DFT results

r²SCAN+rVV10 gives KP$_2$ [No. 63] a maximum-to-median ratio of the three principal plasma frequencies of 3.6.